1. gas-phase electron-impact dissociative ionization e + FeI(CO)4 → FeI(CO)3⁺ + CO + 2e: B2GP-PLYP-D3(BJ)//ωB97X-D3(BJ) (remark: not checked against measurements; a ground state's spin is unsure) thermochemical threshold energy at 0 K 9.91 eV
2. magnesium oxide, Zn_Mg defect, charge 0, atom: Mg with 6 O at 2.10 Å, 3.0 Å from the defect: HSE06 ΔSCF on r2SCAN geometries (remark: such values missed their lab check, which had only other elements; the frozen core may make Mg's shifts 10 to 20% too large) core-level Mg 2p binding-energy shift (relative to the perfect crystal) 0.02 eV
3. gaseous Ru(allyl)2(CO)⁺, doublet, cation of: bis(allyl)(carbonyl)ruthenium: ωB97X-D3(BJ) Hirshfeld charge on the Ru atom 0.44 e, Hirshfeld charge on each allyl ligand 0.24 e, Hirshfeld charge on the carbonyl ligand 0.08 e, Hirshfeld spin population on the Ru atom 0.98, Hirshfeld spin population on each allyl ligand 0.01, Hirshfeld spin population on the carbonyl ligand 0.00
4. amorphous InGaZnO4 of low density (5.24 g/cm³), O atom (bonded to 2 Ga and 1 Zn; 3.46 Å from the defect) at interstitial H (charge +1; as a hydroxyl; nearest metals Ga at 2.4 Å, Ga at 2.5 Å, Ga at 2.5 Å, Ga at 2.6 Å and Zn at 2.8 Å): r²SCAN (remark: such values missed their lab check; a learned potential made the glass) quadrupole coupling C_Q of ¹⁷O 5.65 MHz, field-gradient asymmetry η 0.40
5. the Al vacancy on Al/Cu-terminated θ-CuAl2(101), top atoms shifted to the lowest form found in the cut's own cell: r²SCAN (remark: not checked against measurements; its lowest form is Al vacancy plus Al on Cu's site plus Cu on Al's site; this form of the face wouldn't be stable in equilibrium; the path runs obliquely to this direction) Vineyard attempt frequency (along [-1-11]) 51 THz, magnitude of the saddle's imaginary frequency (along [-1-11]) 2.8 THz
6. monoclinic HfO2(001) after amination, with bridge-bonded NH2 at 3.8 nm⁻² and bridge-bonded OH at 3.8 nm⁻², C atom (bonded to 2 H, C and S) of intact adsorbed EtSH, surface coverage 0.95 nm⁻²: r2SCAN on r2SCAN+rVV10 geometries (remark: the surface is metastable, as it has a lower form) Bader charge of C (ground state) -0.13 e, Bader charge of C (with the core hole, counting its charge) -1.07 e, adsorbate's gain of Bader electrons with the core hole (which overstates the charge transfer) 0.16
7. amorphous In-Ga-Zn oxide (In:Ga:Zn = 5:1:6), In atom (bonded to 6 O; 2.53 Å from the defect) at interstitial H (charge -1; as a hydroxyl; nearest metals In at 2.2 Å, Zn at 2.4 Å, Zn at 2.5 Å, In at 2.5 Å and In at 2.9 Å): LAK on r2SCAN geometries (remark: such values missed their lab check, which had only other elements; a learned potential made the glass; metals trap two of the electrons, and in HSE06 such forms are almost never as stable as charge +1; includes a lasting rearrangement of the glass) quadrupole coupling C_Q of ¹¹⁵In -177 MHz
8. the gas-phase dissociative ionization e⁻ + TaCl3(NEtMe) → TaCl3⁺ + NEtMe + 2 e⁻: r2SCAN-D4//ωB97X-D3(BJ) (remark: not checked against measurements) thermochemical threshold energy at 0 K 11.19 eV
9. bare Ru(0001), reaction Hf(NO3)4 → HfN4O12* (with its ring open) at a full inhibitor layer of acetic acid (bound by AcOH → C2H3O2* + ½ H2; 7.6 per nm²), less one molecule per cell,, 1.57 nm² cell: rev-vdW-DF2//r2SCAN+rVV10 (remark: not checked against measurements) reaction energy (from the separated reactants to the adsorbed products) -1.72 eV
10. Al(N(CH3)2)2I adsorbed on the Al/Sc-terminated Al3Sc(111) surface: detailed balance with unit sticking on r2SCAN+rVV10//rev-vdW-DF2 (remark: the same calculation in rev-vdW-DF2 missed its lab check on binding energies; some starts fell apart, so it may be short-lived) log10 of the desorption rate constant in s⁻¹ (200 °C) -3.9, log10 of the desorption rate constant in s⁻¹ (300 °C) 0.3, log10 of the desorption rate constant in s⁻¹ (400 °C) 3.1
11. anatase TiO2 co-doped with 1 Ba and 2 Ta on Ti sites per 16 formula units, energetically preferred among sampled configurations, mechanically free, P1 structure: DD-PBE0 on r2SCAN+rVV10 geometries (remark: not checked against measurements) calculated band gap 3.29 eV
12. an extra Y atom in amorphous SiO2, charge +1, mean over cells: r²SCAN (remark: a learned potential made the glass) Bader charge of Y (at the transition state of migration) 1.85 e, net spin moment (at the transition state of migration) 0 μB, distance from Y to its nearest atom (at the transition state of migration) 2.09 Å, strain energy of the glass (at the transition state of migration) 6.54 eV